Within transition-state theory on ωB97M-V//r2SCAN+rVV10, the reaction Mo(CO)6 → Mo(CO)5* + CO on amorphous Si3N4, surface groups: 4.3 NH2/nm² + 4.3 NH/nm² (in-plane cell area 1.16 nm², pressure of the gas 10 Pa) (remark: r2SCAN+rVV10 missed its lab check on sticking probabilities; its edge-sharing tetrahedra may be unusually reactive; one patch of a glass that a learned potential made; the slab has a lower form) is found to have a log10 of the net rate per site in s⁻¹ at 150 °C, ignoring competing reactions of -7.9, a log10 of the net rate per site in s⁻¹ at 250 °C, ignoring competing reactions of -6.4, a log10 of the net rate per site in s⁻¹ at 350 °C, ignoring competing reactions of -5.4 and a log10 of the net rate per site in s⁻¹ at 450 °C, ignoring competing reactions of -4.7.
Within r2SCAN with semicore states, an O atom (bonded to 3 Ga at 1.86 to 1.98 Å) in amorphous In-Ga-Zn-O (In:Ga:Zn = 2:2:1) (quenched structure 8, no defects) (remark: such values missed their lab check; a learned potential made the glass) is found to have an electric quadrupole coupling constant C_Q of the O-17 nucleus of 4.50 MHz.
Within RPBE-D3//r2SCAN+rVV10, MoO2Cl2 adsorbed on Si(110), with one H on each top Si atom (coverage 0.80 per nm², intact) (remark: not checked against measurements; at best metastable, as a reacted form is lower in r2SCAN+rVV10) is found to have an E_ads (negative for stable adsorption) of -0.37 eV.
Within r²SCAN, an In atom (with a share of the trapped electrons; neighbours O at 2.12, 2.12, 2.13 and 2.58 Å; nearest metal In at 2.73 Å; 4.97 Å from the defect) at interstitial H (charge -1; as a hydroxyl; nearest metals In at 2.7 Å, In at 2.8 Å, In at 2.9 Å, Ga at 2.9 Å and Ga at 2.9 Å) in amorphous In-Ga-Zn-O (In:Ga:Zn = 2:1:1) (remark: a learned potential made the glass; metals trap two of the electrons, and in HSE06 such forms are almost never as stable as charge +1; includes a lasting rearrangement of the glass) is found to have a change in s-orbital occupation in the atomic sphere relative to the same atom in the defect-free structure of 0.10.